Computed values

At the r²SCAN+rVV10 level, the reaction HfI4 → HfI3* + I* at a full inhibitor layer of butylphosphonic acid (bound by BuPO3H2 → PC4H10O3* + ½ H2; 5.7 per nm²), less one molecule per cell, on clean ruthenium (0001) surface (1.57 nm² supercell) (remark: not checked against measurements; includes a rearrangement of the surface; the inhibitors move aside, over an unknown barrier; the reference layer relaxed to a lower form) shows a ΔE$_{r}$ for forming the adsorbed products from the non-interacting reactants of -3.13 eV.
At the r²SCAN+rVV10 level, a free-standing (111) film of 2 cation layers cut from polar orthorhombic (Pca21) ZrO2 (polar axis c, with 1 × (OH⁻ added on the positive face and H⁺ added on the negative face) per 46 Å² cell) (remark: not checked against measurements; sensitive to the arrangement of H; the k-mesh can miss a band edge) shows an IP of the P+ surface of 6.55 eV, an ionization potential of the negatively polarized surface of 6.23 eV, a χ (P⁺ surface) of 2.52 eV, an EA of the negatively polarized surface of 2.20 eV and a calculated band gap (counting any surface states) of 4.0 eV.
According to LDA, perovskite SrTiO3 with 1 Mg for Ti and 2 La for Sr in 8 formula units (lowest arrangement found, stress-free, space group P1, pseudocubic axes a ≤ b ≤ c) (remark: not checked against measurements) has a lattice constant a of 3.842 Å, a lattice parameter b of 3.853 Å, a lattice parameter c of 3.887 Å, a volume per f.u. of 57.52 Å^3, a mean metal–anion–metal bridging angle between octahedra of 166.4 deg and a maximum deviation from 90° of the angles between lattice vectors of 0.3 deg.
At the ωB97X-D3(BJ) level, an intermediate of the gas-phase ligand exchange Ir(EtCp)(chd) + AlCl3 → Ir(chd)Cl + Al(EtCp)Cl2 (singlet, with both the old and the new bonds; chd: 1,3-cyclohexadiene) shows a relative entropy at 298 K and 1 bar (vs. separated reactants) of -187.3 J/(mol K), an Ir···Cl separation in the additional bonding contact between the reactants of 2.53 Å, a Mayer bond order for the additional inter-reactant Ir-Cl bond of 0.31 and a sum of Hirshfeld atomic charges Σq over the fragment from reactant 1 of 0.10 e.
According to RPBE, YNi4B (P6/mmm) (remark: not checked against measurements) has a ballistic-limit conductance per cross-sectional area, current crossing the (0001) plane of 0.599 ×10¹⁵ S/m², a ballistic-limit conductance per cross-sectional area, current crossing the (10$\bar{1}$0) plane of 0.315 ×10¹⁵ S/m², a ballistic-limit conductance per cross-sectional area, current crossing the (11$\bar{2}$0) plane of 0.318 ×10¹⁵ S/m², a ballistic-limit conductance per cross-sectional area, current crossing the (10$\bar{1}$1) plane of 0.453 ×10¹⁵ S/m² and an average Sharvin conductance per unit area over all plane orientations of 0.448 ×10¹⁵ S/m².
According to HSE06, V_O in a-In-Zn-O (In:Zn = 1:5) (average of all samples) (remark: a learned potential made the glass; not checked against measurements) has a percolation barrier for migration, referenced to the deepest site, charge +2 of 1.34 eV.
At the ωB97M-V//ωB97X-D3(BJ) level, the Ru(CO)$_{3}$(N$_{2}$)⁺ + CO + 2e⁻ channel in electron ionization of gas-phase Ru(CO)$_{4}$(N$_{2}$) (remark: not checked against measurements; far from the other functionals) shows a 0 K thermochemical threshold energy of 8.12 eV.
According to HSE06 ΔSCF on r²SCAN geometries, C at an interstitial site in α-quartz SiO$_{2}$ (charge +2, atom: Si with 3 O at 1.56 to 1.78 Å, 1 C at 1.88 Å and 1 Si at 2.46 Å, part of the defect) (remark: such values missed their lab check; metastable, as the same atoms form a lower defect; the frozen core may make Si's shifts 10 to 20% too large) has a Si 2p core-level binding energy shift from the defect-free crystal of 2.85 eV.
According to r²SCAN + T-matrix and Boltzmann transport, a Si-on-Al substitution in alpha-Al$_{2}$O$_{3}$ (charge state +1, free-carrier scattering neglected, directionally averaged) (remark: this method missed its lab check on dopants that give free carriers; the defect's scattering is probably a little low) has a defect density threshold for 10% suppression of κ$_{ph}$ at T = 300 K of 3.3e+20 per cm³.
At the r²SCAN level, polar orthorhombic (Pca21) ZrO$_{2}$ with Ge on 9.38% of the cation sites (zero external stress, single Zr$_{29}$Ge$_{3}$O$_{64}$ SQS cell, lowest-lying free (unconstrained) switching path found, 32-f.u. cell) (remark: not checked against measurements; the polar phase is strongly distorted; the path passes a structure below both polar states) shows a polarisation switching barrier of 0.5 meV per formula unit.
According to r²SCAN+rVV10, the etch step (*Ge)(*GeF)(*Si)SiF + HF(g) → (*Ge)(*GeF)SiF2 + *SiH (HF breaking the Si-Si back bond) on fluorine-passivated Si$_{0.5}$Ge$_{0.5}$(100)-2×1 surface with a single F bonded to every dimer atom (reacting Si initially bonded to F (1.59 Å), Si (2.35 Å), Ge (2.39 Å) and Ge (2.47 Å), breaking the 2.35 Å bond, cell area 1.22 nm²) (remark: its k-points omit Γ, so the gap may be too wide; one random arrangement of the alloy) has a highest occupied level of the slab relative to the vacuum level before reaction of -7.05 eV and a lowest unoccupied orbital energy of the initial slab on the absolute vacuum scale of -5.64 eV.
At the rev-vdW-DF2 level, an ordered monolayer of the phosphonic acid C10H6F17O3P (R-PO(OH)2 → RPO3H* + H*, R = 1H,1H,2H,2H-perfluorodecyl, H* on a surface anion) on TiO$_{2}$(101) (anatase, clean surface) (molecular coverage 3.45 nm⁻², 2 per periodic cell) shows a number of tail bonds in the gauche conformation of 0 per cell, a number of adsorbate–surface bonds averaged over the molecules of 1.5 per molecule and an average O–Ti bond length (molecule–surface) of 2.02 Å.
According to r²SCAN+rVV10//rev-vdW-DF2, Sc(Me-amd)2 adsorbed on Al/Sc-terminated Al3Sc(111) (Me-amd: N,N'-dimethylacetamidinate) (remark: the same calculation in rev-vdW-DF2 missed its lab check) has a ΔE$_{form}$ (ref. Sc(s), CH$_{4}$(g), NH$_{3}$(g), H$_{2}$(g)) of 5.24 eV.
According to PBE0-D3(BJ), gaseous Hf(NMe2)4(py) (py: pyridine) has a minimum Hf-N distance from the central atom to a ligand of 2.048 Å, a longest Hf-N bond length, centre to ligand of 2.507 Å, a q$_{IAO}$ of the central Hf of 1.36 e and a net atomic charge of the central hafnium atom by Bader partitioning of 2.49 e.
At the r²SCAN level, an In atom (neighbours O at 1.99, 2.03, 2.07 and 2.11 Å; nearest metal Zn at 3.27 Å; 4.49 Å from the defect) at an O vacancy (charge +1; the missing O was bonded to 2 In, 1 Ga and 1 Zn; nearest metals Ga at 1.8 Å, Zn at 2.3 Å, In at 2.4 Å, In at 3.1 Å and Ga at 3.7 Å) in amorphous InGaZnO4 of low density (5.24 g/cm³) (remark: not checked against measurements; a learned potential made the glass; this method's Ga and In couplings were 30 to 70% too small in two measured radicals; the isotropic part lacks core polarization; this form is never the stable one in HSE06) shows an isotropic hyperfine parameter a for In-115 of 107 MHz, a weakest principal hyperfine coupling to the indium-115 nucleus of 106 MHz, a ¹¹⁵In HFCC (intermediate-magnitude principal component) of 106 MHz and a largest-magnitude principal value of the ¹¹⁵In hyperfine tensor of 110 MHz.
According to HSE06 on r²SCAN geometries, an H atom (neighbours Ga at 1.64 Å (which has 3 O), Ga at 2.05 Å (3 O); nearest O at 2.56 and 2.73 Å) at an O vacancy holding one H (charge 0; as H on metal; the missing O was bonded to 3 Ga; nearest metals Ga at 1.8 Å, Ga at 2.2 Å, Ga at 2.2 Å, Ga at 3.0 Å and Ga at 3.2 Å) in amorphous Ga2O3 (remark: not checked against measurements; a learned potential made the glass; this form is never the stable one in HSE06) has a ¹H isotropic hyperfine coupling constant of -6.1 MHz, a ¹H hyperfine coupling tensor principal component (smallest in magnitude) of -21.7 MHz, a ¹H hyperfine coupling tensor principal component (intermediate in magnitude) of -22.7 MHz and a principal ¹H hyperfine coupling constant of greatest magnitude of 26.1 MHz.
At the RPBE level, Mo self-diffusion along the coincidence interface of Mo(110) with Ru(0001) (15:16 lattice match, 24.7° rotation, strains of 3% and 0.9% in Ru) (remark: the same calculation in r2SCAN missed its lab check; an idealized interface) shows an E$_{a}$ along [$\bar{1}$11], with any defect formation energy included of 2.94 eV and an E$_{a}$ along [1$\bar{1}$2], with any defect formation energy included of 2.94 eV.
According to optB88-vdW//rev-vdW-DF2, CH$_{3}$CH$_{2}$CH$_{3}$ on the (211) surface of iridium (remark: the same calculation in rev-vdW-DF2 missed its lab check on binding energies) has a harmonic Gibbs free energy of adsorption at 10 Pa and 200 °C of 0.50 eV, a harmonic Gibbs free energy of adsorption at 10 Pa and 300 °C of 0.73 eV and a harmonic Gibbs free energy of adsorption at 10 Pa and 400 °C of 0.95 eV.
At the CCSD(T)//PBE0-D3(BJ) level, the gas-phase reaction Hf(NMe2)4(OH2) → Hf(NMe2)4 + H2O (remark: not checked against measurements; a species has a lower, rearranged form) shows a reaction enthalpy for bond cleavage at 298 K of 30.1 kJ mol⁻¹.
According to LAK on r²SCAN geometries, heavily doped Si (Fd-3m) with C substituting for 0.781% of the host atoms (3.9×10²⁰ cm⁻³) (non-SOC calculation, ordered array of neutral impurities, host at its undoped r2SCAN lattice constants) (remark: the same calculation in HSE06 missed its lab check) has a calculated dopant-induced band-gap change ΔE$_{g}$ between host-derived band edges of -0.007 eV.
At the B3LYP-D4/C-PCM with no outer waters level, [Sn(C$_{2}$O$_{4}$)(OH)$_{4}$]²⁻ in aqueous solution (octahedral, singlet, ligand bound by 2 carboxyl O; ligand, in any protonation state: oxalate) shows a highest harmonic frequency of 3796 cm-1.
At the HSE06 level, Ga-site Al near the a-Al$_{2}$O$_{3}$/a-InGa$_{3}$Zn$_{2}$O$_{8}$ interface (d$_{int}$ = 0.3 Å (in a-InGa$_{3}$Zn$_{2}$O$_{8}$, from interface #1)) (remark: one site in one model; shallow levels aren't counted) shows a q for E$_{VBM}$ ≤ E$_{F}$ ≤ E$_{CBM}$ in a-InGa$_{3}$Zn$_{2}$O$_{8}$ of 0.00 e.
According to DD-RSH-CAM, a La-on-Hf substitution in monoclinic HfO$_{2}$ (remark: less sure for a partly filled d or f shell; this method missed its lab check) has a (+/-) transition level above the valence band of 1.64 eV and a (+/-) transition level below the conduction band of 5.15 eV.
According to PBEsol on r²SCAN+rVV10 geometries, the 180° DW on (11$\bar{2}$0) in wurtzite-type Al$_{0.750}$Y$_{0.250}$N (armchair 180° wall, one random site decoration, 240 sites) (remark: not checked against measurements; the path didn't fully converge) has an average domain wall migration barrier per unit area for a one-step advance of a flat wall of 164 mJ/m².
According to ωB97M-V/SMD//B3LYP-D4 with 12 explicit outer waters plus a DLPNO-CCSD(T) correction found without them, the reaction [In(NH$_{2}$OH)$_{2}$(H$_{2}$O)$_{4}$]³⁺ + NH$_{2}$OH ⇌ [In(NH$_{2}$OH)$_{3}$(H$_{2}$O)$_{3}$]³⁺ + H$_{2}$O in aqueous solution (ligand, in any protonation state: hydroxylamine) (remark: the same calculation in ωB97M-V/SMD missed its lab check; the method's mean absolute error on like measurements is 2.3 log units) has a base-10 logarithm of the binding constant K at 25 °C of 1.3.
At the HISS level, V_N near the Si$_{3}$N$_{4}$/GaN interface on the polar faces of GaN (6.0 Å into the GaN from interface 2, the N face, (000-1), of GaN against Si3N4, total charge +1, reaction: the N vacancy + H2 → 2 H on its cations) (remark: one path at one site in one model; the H2 is bound to the site; not checked against measurements) shows an energy of the transition state relative to the final state of 2.08 eV.
At the r²SCAN+rVV10 level, NO adsorption on Si(100)-2×1 with a single F on each atom of every dimer (molecular adsorption, coverage 0.85 nm⁻²) (remark: at best metastable, as a reacted form is lower in r2SCAN+rVV10) shows a d$_{min}$(N_ads···Si_surf), nonbonded of 3.08 Å and a largest change in N-O bond length on adsorption of -0.005 Å.
At the rev-vdW-DF2 level, AlH2(iPr-amd) adsorbed on Al/Co-terminated CoAl(110) (iPr-amd: N,N'-diisopropylacetamidinate) shows a shortest Al–Co bond length between adsorbate and surface of 2.40 Å, a shortest bond between an Al atom of the adsorbate and an Al atom of the surface of 2.88 Å, a shortest H–Co bond length between adsorbate and surface of 1.54 Å, an adsorbate Al–C bond length of 2.36 Å, a maximum C-C bond length within the adsorbate of 1.53 Å and a longest intra-adsorbate Al-N bond length of 1.95 Å.
According to B2GP-PLYP-D3(BJ)//ωB97X-D3(BJ), the gas-phase dissociative electron attachment e⁻ + n-C4H10 → CH3CHCH2CH3⁻ + H (parent molecule: butane) (remark: not checked against measurements) has a 0 K thermochemical threshold energy of 4.31 eV.
At the PBEsol on HSE06 geometries level, the mean line of the regular Si atoms inside the Si in a stack of structural model 4 of SiO$_{2}$ on (001)-oriented Si (remark: one small model of the interface; the frozen core made Si's shifts 12% too large in test molecules) shows a standard deviation of the initial-state Si 2p core-level shift across atoms of 0.10 eV.
According to binary-encounter-Bethe (BEB) theory on Hartree-Fock orbitals with an ωB97M-V threshold, gaseous BCl(NEtMe) (name: chloro(ethylmethylamido)boron) (remark: not checked against measurements) has a σ$_{ion}$ (total, electron impact, 8 eV) of 0.0477 Å², a σ$_{ion}$ (total, electron impact, 10 eV) of 0.328 Å², a σ$_{ion}$ (total, electron impact, 12 eV) of 0.726 Å², a σ$_{ion}$ (total, electron impact, 15 eV) of 1.87 Å², a σ$_{ion}$ (total, electron impact, 20 eV) of 5.02 Å² and a σ$_{ion}$ (total, electron impact, 30 eV) of 9.82 Å².
At the rev-vdW-DF2 on r²SCAN+rVV10 geometries level, the reaction Si-O + H2O → Si-OH + H-O of one molecule with one Si-O bond in vitreous CaMgSi$_{2}$O$_{6}$ (at one 1.91 Å bond selected for low product energy, attacked Si coordinated by 5 O, leaving O by 2 Si and 1 Mg, its other bonds at 93° and 138° to the breaking bond) (remark: barely checked against measurements; a learned potential made the glass; other bonds change too; probably about 0.2 eV too low, to judge by coupled cluster on molecules; the search is unsure in glasses with a metal; the highest of 2 saddles; includes the molecule's move from another atom, where it may react more easily) shows a transition-state energy above the molecule's lowest state beside the bond of 0.95 eV.